r²SCAN run on monoclinic hafnium(IV) oxide, iridium incorporated on the hafnium sublattice, net spin 1 μB at charge -2 and 0 μB at charge -3 (remark: one charge is never the lowest (negative U); the host also self-traps holes; from an extrapolated curve; such barriers missed their lab check, and real ones can be far lower) finished: classical hole capture barrier at charge -3 from the configuration coordinate diagram = 2.11 eV